First-principles data

Crystal; Space group; Functional; Remark; net spin moment [μB per atom]
CaMn2O4; Ama2; r²SCAN+U+rVV10; -; 0.00
Mg3RhRu5Sn3; I-4m2; r²SCAN; the magnetic order is undecided; 0.06
iron(III) oxyfluoride (FeOF); Pmn2_1; r²SCAN+U+rVV10; -; 0.00
AgBS3; Pna21; r²SCAN; -; 0.00
manganese disulphide (MnS2); Pnnm; GGA-PBE; -; 0.00
PoTe; P3_221; r²SCAN+rVV10; -; 0.00
Gd2CI; R-3m; r²SCAN; -; 3.69
Cr7Fe3O16; P1; HSE; -; 0.54
Co3Sc2Si; R-3m; r²SCAN; -; 0.44
CsY5CoI8; P4/m; r²SCAN+U+rVV10; -; 0.00
HMo2N; Imma; r²SCAN; -; 0.00
Cs2FeO5P; P2_1/m; r²SCAN+U; -; 0.00
silver aluminum disulfide (AgAlS2); P3m1; GGA-PBE; -; 0.00
BaMo2Nb2O12Sr3; P222; r²SCAN; -; 0.00
(C2H8N)2(Br2)Br2; Pmna; r²SCAN+D4; -; 0.00
C4H8PO4N3; P1; r²SCAN+D4; -; 0.00